Simulation summary

revTPSS predicts that a neutral F interstitial in RuWO5 (space group Pmma) (28-atom cell, from the pure elements) (remark: doubtful: it includes the strain energy of another functional's geometry) has an E_f of -0.23 eV.
r2SCAN predicts that a neutral Sb-on-As antisite defect in Ga4P2AsSb (space group #6) (32-atom cell, from the pure elements) has an E_f of 0.69 eV.
PET-OMat-S (machine-learned potential) predicts that a neutral vacant N site in YScN2 (space group #166) (28-atom cell, from the pure elements) has an E_f of 3.27 eV.
r2SCAN gives a neutral Ge-on-Ni antisite defect in NiIn2GeO6 (space group #146) (40-atom cell, from the pure elements) an E_f of 1.75 eV.
LDA predicts that a neutral N vacancy in NbMo3C2N2 (space group P-6m2) (32-atom cell, from the pure elements) (remark: doubtful: it includes the strain energy of another functional's geometry) has an E_f of 3.84 eV.
PET-OMat-S (machine-learned potential) predicts that a neutral Ca vacancy in Ca2Pt4Zn3Ga (space group P-4m2) (30-atom cell, from the pure elements) has an E_f of 3.33 eV.
SevenNet-0 (machine-learned potential) gives a neutral W vacancy (site 3 of 4) in W2Se3Te (space group P3m1) (36-atom cell, from the pure elements) (remark: doubtful: it includes the strain energy of another functional's geometry) an E_f of 1.59 eV.
PBEsol predicts that a neutral Bi vacancy in BiGaO3 (space group Cm) (30-atom cell, from the pure elements) has an E_f of 5.97 eV.
PET-OMat-S (machine-learned potential) gives a neutral vacant Pt site (next to 6 Se) in a sheet of VPt2SSe5 (27-atom cell, from the pure elements) an E_f of 2.09 eV.
OFR2 predicts that a neutral Sc-on-Pd antisite defect in ScPdGa5 (space group #123) (28-atom cell, from the pure elements) (remark: doubtful: it includes the strain energy of another functional's geometry) has an E_f of 1.94 eV.
MACE-MPA-0 (machine-learned potential) predicts that a neutral H interstitial in Cu2Cr3SbSe8 (space group R-3m) (28-atom cell, from the pure elements) has an E_f of 0.52 eV.
PBEsol predicts that a neutral C vacancy (next to 3 Nb and 3 V) in Nb3V2C2N3 (space group P3m1) (40-atom cell, from the pure elements) has an E_f of 1.36 eV.
MS2 gives a neutral Al-on-Au antisite defect (site 3 of 5) in Au14AgAl (space group #123) (32-atom cell, from the pure elements) (remark: doubtful: it includes the strain energy of another functional's geometry) an E_f of -0.90 eV.
r2SCAN predicts that a neutral Cu-on-Ir antisite in IrCuO4 (space group I41md) (24-atom cell, from the pure elements) has an E_f of 3.00 eV.
HSE06 gives a neutral vacant N site (next to 1 Si) in HfGe4SiN8 (space group #160) (28-atom cell, from the pure elements) (remark: doubtful: it includes the strain energy of another functional's geometry) an E_f of 2.62 eV.
MACE-MPA-0 (machine-learned potential) predicts that a neutral vacant Al site (10-fold site) in CaFe4Al8 (space group #139) (26-atom cell, from the pure elements) has an E_f of 2.16 eV.
HSE06 predicts that a neutral Zn-on-Mg antisite defect in MgLaZn2In (space group #119) (25-atom cell, from the pure elements) (remark: doubtful: it includes the strain energy of another functional's geometry) has an E_f of -0.05 eV.
r²SCAN-L predicts that the neutral Sr self-interstitial in SrPt2Zn4 (space group #136) (28-atom cell, from the pure elements) (remark: doubtful: it includes the strain energy of another functional's geometry) has an E_f of 4.02 eV.
WC predicts that a neutral Zn-on-Si antisite defect in Zn2SnSi2O8 (space group #12) (26-atom cell, from the pure elements) (remark: doubtful: it includes the strain energy of another functional's geometry) has an E_f of 5.79 eV.
MACE-MPA-0 (machine-learned potential) predicts that neutral Cu in an interstitial position in HfZrO4 (space group #109) (24-atom cell, from the pure elements) has an E_f of 4.72 eV.
r2SCAN predicts that a neutral Y vacancy in YTa2N4 (space group Cmcm) (42-atom cell, from the pure elements) has an E_f of 4.31 eV.
PET-MAD-S 1.6+D3(BJ) (machine-learned potential) predicts that neutral F in an interstitial position in Hf2ZrTiSe8 (space group #156) (36-atom cell, from the pure elements) has an E_f of -1.76 eV.
PET-OMat-S (machine-learned potential) predicts that a neutral U-on-Zn antisite in UNi4Zn (space group F-43m) (24-atom cell, from the pure elements) has an E_f of 0.27 eV.
r²SCAN+SOC gives neutral H in an interstitial position in Pd2InF8 (space group #12) (33-atom cell, from the pure elements) (remark: doubtful: it includes the strain energy of another functional's geometry) an E_f of -0.67 eV.
LDA predicts that a neutral vacant La site in MgLaSn (space group #139) (30-atom cell, from the pure elements) (remark: doubtful: it includes the strain energy of another functional's geometry) has an E_f of 3.61 eV.
PET-OMat-S (machine-learned potential) predicts that a neutral N vacancy (next to 1 Al and 3 Sc) in Sc2Ga3Al3N8 (space group Pm) (32-atom cell, from the pure elements) has an E_f of 3.82 eV.
PET-MAD-S 1.6 (machine-learned potential) gives a neutral vacant Pd site (next to 11 Pd and 1 Rh) in RhPd8 (space group #139) (27-atom cell, Rh-rich) an E_f of 1.64 eV.
r2SCAN predicts that a neutral vacant Mg site in Mg2STe (space group #122) (32-atom cell, from the pure elements) has an E_f of 4.35 eV.
PBEsol predicts that a neutral Al-on-Cu antisite defect in AgCuAl4 (space group #156) (24-atom cell, from the pure elements) (remark: doubtful) has an E_f of -0.34 eV.
r2SCAN gives neutral O in an interstitial position in CaMgLa2 (space group #99) (32-atom cell, from the pure elements) an E_f of -5.84 eV.
SevenNet-l3i5 (machine-learned potential) gives a neutral vacant Zn site (next to 3 Se and 1 Te) in Zn5Se2Te3 (space group #44) (30-atom cell, from the pure elements) an E_f of 2.03 eV.
r²SCAN+D4 gives neutral O in an interstitial position in KTl (space group #64) (24-atom cell, Tl-rich) an E_f of -2.54 eV.